Computed values

Compound & Symmetry & System & Method & Incompressibility [GPa] \\
\hline
SrAu2SnS4 & I222 & - & r2SCAN+rVV10 & 33 \\
Mn$_{4}$Al$_{3}$ & C2/m & - & DFT-r2SCAN & 75 \\
NiRh3Zn4 & P4/mmm & - & DFT-r2SCAN & 189 \\
Sc$_{3}$RhC$_{4}$ & C2/m & - & DFT-r2SCAN & 190 \\
K3TeCl & P21/m & - & r2SCAN+rVV10 & 14 \\
RhPt$_{5}$ & P4/mmm & no spin & DFT-r2SCAN & 275 \\
CdAl$_{4}$Sb$_{4}$S & I$\bar{4}$ & - & r2SCAN+rVV10 & 56 \\
C-type Pm$_{2}$O$_{3}$ & - & - & DFT-r2SCAN & 137 \\